Computed values

[r²SCAN] intermetallic SrMgGa (No. 12): shortest Ga–Ga distance = 2.64 Å, nearest-neighbour Mg–Ga distance = 2.84 Å, nearest-neighbour Sr–Ga distance = 3.36 Å
[r²SCAN] LaCu2 (P6/mmm): unscreened free-electron (Drude) plasma energy = 5.24 eV, minimum unscreened plasma energy over polarizations = 4.37 eV, first (lowest) plasmon energy = 6.09 eV, LSPR quality factor −ε′/ε″ (λ = 633 nm) = 1.8, opaque-surface solar absorptance α_sol = 32 %, T_vis of a 10 nm film = 51 %
[r²SCAN+rVV10] cerium gold antimonide (Ce3Au3Sb4) (No. 220), 121Sb Mössbauer spectrum: eQV_zz(Sb) = 9.99 mm/s, zz component of the Sb electric-field-gradient tensor in its principal axis system = -22.8 ×10²¹ V/m², EFG asymmetry parameter η at the Sb site = 0.01
[r²SCAN+rVV10] thallium uranium neptunium sulfide (Tl3UNp3S8) (No. 166): degree of transport spin polarisation = 100 %